Calculated properties

According to r2SCAN+rVV10 on rescaled PBEsol geometries, atomic iodine adsorbed on the (111) surface of copper (Cu) (space group Fm-3m) (unreconstructed, with the A step (close-packed, with a square microfacet), on the vicinal (557) surface with terraces 12.4 Å wide, one I per 7.6 Å of step, with I at the step, in an fcc hollow, bonded to 1 Cu of the step's edge and 2 Cu of the terrace) (remark: not checked against measurements) has an energy relative to the most stable terrace site of -0.09 eV.